DFT results

With r2SCAN meta-GGA, we obtain for an O atom (neighbours Ga at 1.83 Å (which has 4 O), Zn at 2.00 Å (5 O), In at 2.12 Å (4 O); 2.41 Å from the defect) at an O vacancy holding one H (charge 0; as H on metal; the missing O was bonded to 1 In and 2 Ga; nearest metals Ga at 1.7 Å, In at 2.3 Å, Ga at 2.5 Å, Ga at 3.5 Å and Zn at 3.6 Å) in a-InGaZnO4 at a low density of 5.53 g/cm³ (remark: a learned potential made the glass; it may ionize in a larger cell; this form is never the stable one in HSE06) a net s spin on the atom (in its PAW sphere) of 0.006 electrons and a net p spin on the atom (in its PAW sphere) of 0.050 electrons.